r2SCAN+rVV10//rev-vdW-DF2 gives atomically adsorbed chlorine on CH₃O-covered NbSi₂(101̄2) (Si-terminated, initial CH₃O coverage 7.8/nm²) (simulation cell of 1.53 nm² in the surface plane) (remark: the same calculation in rev-vdW-DF2 missed its lab check on clean surfaces; the surface itself rearranges; the layer rearranges into a higher form than its reference, and a lower one may exist) an Ead (negative = bound) of -2.94 eV and a weakening of adsorption relative to the clean surface (positive if weaker) of 0.87 eV.

RPBE//rev-vdW-DF2 gives CO adsorbed on Al/Cu-terminated η2-CuAl(001) (axes b < c < a) (remark: the same calculation in rev-vdW-DF2 missed its lab check) an Ead (negative = bound) of -0.46 eV and a formation energy relative to CH₄(g), H₂O(g) and H₂(g) of 2.26 eV.